Computed values

| Compound | Symmetry | Case | Functional | Remark | Volume per atom [A^3/atom] |
|---|---|---|---|---|---|
| monoclinic Cd3 S2 Se1 | C2/c | - | rev-vdW-DF2 | - | 21.8 |
| triclinic Ga2 Mg1 S3 Se1 | P1 | - | SevenNet-l3i5 (machine-learned potential) | - | 23.7 |
| tetragonal Cu2 Li1 Y3 | P4/mmm | - | PET-MAD-S 1.6 (machine-learned potential) | - | 22.2 |
| orthorhombic Cd1 Cu4 Mg1 O6 | Pmm2 | - | HSE06 | - | 10.9 |
| rock-salt CaSe | Fm-3m | +1% uniaxial strain along [111] | optB88-vdW | - | 26.4 |
| trigonal C1 Mo1 N1 Ti1 | P31m | - | PBEsol | - | 10.6 |
| tetragonal Ag1 Ge2 Rb1 | P4/mmm | - | SevenNet-0 (machine-learned potential) | doubtful: it relaxed to a cell whose proportions differ from the given one's by over 8% | 41.3 |
| InGa2AlP4 | Amm2 | - | PET-OMat-S (machine-learned potential) | - | 22.2 |